Computed values

initially bare α-Al2O3(0001), after adsorbing 10.2 HF per nm², 1.37 nm² cell / r2SCAN+rVV10 (remark: a rebuilt layer, which a real surface needn't reach; from a provisional projection) / mean ICOHP of the intact back bonds to Al before the modification (surface O bonded to 1 H of the added atoms): -5.61 eV / mean ICOHP of the intact back bonds to Al after the modification (surface O bonded to 1 H of the added atoms): -4.49 eV
Al(111) + 14.5 O/nm² (adsorbed on the bare surface), periodic surface cell, 0.83 nm² in area / r2SCAN+rVV10 (remark: from a provisional projection) / mean ICOHP of the intact back bonds to Al before the modification (surface Al bonded to 3 O of the added atoms): -1.97 eV / mean ICOHP of the intact back bonds to Al after the modification (surface Al bonded to 3 O of the added atoms): -1.13 eV
AlN(10-10), with one F on each top Al and one H on each top N, after adsorbing 6.5 HF per nm², periodic surface cell, 0.93 nm² in area / r2SCAN+rVV10 (remark: a rebuilt layer, which a real surface needn't reach; from a provisional projection) / mean ICOHP of the intact back bonds to Al before the modification (surface N bonded to 1 H of the added atoms): -5.67 eV / mean ICOHP of the intact back bonds to Al after the modification (surface N bonded to 1 H of the added atoms): -5.48 eV
S/RuAl(110) with 16.0 S atoms nm⁻² adsorbed on the originally clean surface, periodic surface cell, 1.00 nm² in area / r2SCAN+rVV10 (remark: a rebuilt layer, which a real surface needn't reach; from a provisional projection; r2SCAN+rVV10's magnetism here may be an artefact) / mean ICOHP of the intact back bonds to Al before the modification (surface Ru bonded to 2 S of the added atoms): -1.74 eV / mean ICOHP of the intact back bonds to Al after the modification (surface Ru bonded to 2 S of the added atoms): -1.58 eV
Br/NiAl(110) with 13.0 Br atoms nm⁻² adsorbed on the originally clean surface, periodic surface cell, 0.92 nm² in area / r2SCAN+rVV10 (remark: a rebuilt layer, which a real surface needn't reach; from a provisional projection) / mean ICOHP of the intact back bonds to Al before the modification (surface Ni bonded to 1 Br of the added atoms): -1.55 eV / mean ICOHP of the intact back bonds to Al after the modification (surface Ni bonded to 1 Br of the added atoms): -1.59 eV